First-principles data

Q: What does r²SCAN+rVV10 give for MoCl5 adsorbed on Si(100)-(2×1), with one H on each dimer atom (coverage 0.85 per nm², intact) (remark: the gap nearly closes, so it's sensitive to the cell and method)?
A: The shortest bond from adsorbate Mo to surface H is 1.96 Å and the largest change in Mo-Cl bond length on adsorption is 0.077 Å.